DFT results

Within r²SCAN, F trapped at a vacancy of Si in TiSi (Pnma) (F next to 3 Ti) is found to have a ħω_min of the three F normal modes (frozen host) of 24 meV, a F LVM energy (middle of 3 modes, fixed host) of 25 meV and an energy of the highest of the three local vibrational modes of F in a frozen host lattice of 56 meV. Within r²SCAN, F diffusing interstitially in palladium silicide (P-62m) (highest saddle point along the three-dimensional migration path, F with 1 Si in its first coordination shell) is found to have a vibrational quantum of F for the lower of two modes orthogonal to the reaction coordinate (rigid host) of 41 meV and a higher F vibrational frequency ħω normal to the jump path in a rigid host lattice of 63 meV. F bound to the N vacancy in hafnium nitride (Fm-3m) (fluorine with 6 Hf in its first coordination shell) was studied in r²SCAN, where its ħω_min of the three F normal modes (frozen host) equals 20 meV, its F LVM energy (middle of 3 modes, fixed host) equals 20 meV and its energy of the highest of the three local vibrational modes of F in a frozen host lattice equals 20 meV. F trapped at a vacancy in Rh (Fm-3m) (F next to 9 Rh) was studied in r²SCAN, where its ħω_min of the three F normal modes (frozen host) equals 13 meV, its F LVM energy (middle of 3 modes, fixed host) equals 13 meV and its energy of the highest of the three local vibrational modes of F in a frozen host lattice equals 21 meV. Within r²SCAN, F bound to the N vacancy in ditantalum nitride (P-31m) (most stable N vacancy site, F with 4 Ta and 2 N neighbors) is found to have a ħω_min of the three F normal modes (frozen host) of 56 meV, a F LVM energy (middle of 3 modes, fixed host) of 64 meV and an energy of the highest of the three local vibrational modes of F in a frozen host lattice of 64 meV. F diffusing interstitially in titanium trialuminide (I4/mmm) (rate-limiting transition state for 3D diffusion, F with 1 Al and 2 Ti neighbors) was studied in r²SCAN, where its vibrational quantum of F for the lower of two modes orthogonal to the reaction coordinate (rigid host) equals 45 meV and its higher F vibrational frequency ħω normal to the jump path in a rigid host lattice equals 62 meV. Within r²SCAN, interstitial F in Al3Sc (Pm-3m) (another low site, F next to 2 Al, 1.48 Å from the nearest ideal Al site) is found to have a ħω_min of the three F normal modes (frozen host) of 21 meV, a F LVM energy (middle of 3 modes, fixed host) of 25 meV and an energy of the highest of the three local vibrational modes of F in a frozen host lattice of 58 meV. Within r²SCAN, interstitial F in CuAl2 (I4/mcm) (most stable site, F next to 2 Al) is found to have a ħω_min of the three F normal modes (frozen host) of 22 meV, a F LVM energy (middle of 3 modes, fixed host) of 26 meV and an energy of the highest of the three local vibrational modes of F in a frozen host lattice of 71 meV. Within r²SCAN, F trapped at a vacancy of O in IrO2 (P42/mnm) (F next to 3 Ir and 1 O) is found to have a ħω_min of the three F normal modes (frozen host) of 23 meV, a F LVM energy (middle of 3 modes, fixed host) of 56 meV and an energy of the highest of the three local vibrational modes of F in a frozen host lattice of 67 meV. Within r²SCAN, F diffusing interstitially in ruthenium monosilicide (Pm-3m) (rate-limiting transition state for 3D diffusion, F with 1 Si and 2 Ru neighbors) is found to have a vibrational quantum of F for the lower of two modes orthogonal to the reaction coordinate (rigid host) of 35 meV and a higher F vibrational frequency ħω normal to the jump path in a rigid host lattice of 70 meV.